Calculated properties

| crystal | space group | functional | formation energy [eV/atom] |
|---|---|---|---|
| MgCd4Hg3S8 | P3m1 | DFT-PBEsol | -0.6 |
| Y₃Zr₃Sb₂As₄ | No. 2 | PET-MAD-S 1.6 (machine-learned potential) | -1.4 |